First-principles data

PBEsol+D3(BJ) predicts that AlGa2B3N3P3 in P-62m has a mixing energy relative to AlBNP and GaBNP in the P-6m2 structure of -4.881 meV per atom.